Simulation summary

[HSE06@PBE] cadmium zinc telluride (CdZnTe2) (#115), uniaxial [100] strain of -1.5%, laterally clamped: theoretical smallest direct gap = 1.695 eV
[SevenNet-l3i5 (machine-learned potential)] RbCeOSe (#25), +2.4% (001) biaxial strain: energy relative to the unstrained cell = 6.378 meV/atom, mean in-plane stress, positive in tension = 1.268 GPa
[r2SCAN+D3(BJ)-ATM] In6PAs3Sb2 (#8): energy of formation = -0.08 eV/atom
[SCAN] TiO2-II (remark: doubtful): mean electron mass = 2.04 m_e; vs measured: TiO2 (anatase, I41/amd): electron mass = 1 m_e (smallest effective mass, slightly oxygen-deficient)
[PBE+U] cadmium manganese chromium oxide (CdMn6CrO12) (#148): volume = 10.5 Å³/atom
[MACE-MPA-0 (machine-learned potential)] indium gallium selenide (InGaSe3) (#155): shear modulus (Hill average) = 6.65 GPa, Young's modulus (Hill average) = 19.23 GPa, elastic constant C11 = 84.52 GPa, elastic constant C12 = 67.05 GPa, elastic constant C13 = 36.45 GPa, elastic constant C33 = 83.96 GPa
[PBE+SOC] titanium silicide (TiSi) (#65): density of states within about 0.2 eV of the Fermi level = 0.543 states/eV per atom
[RPBE] rock-salt BaSe, +1.2% uniaxial strain parallel to [111]: mean electron mass = 0.42 m_e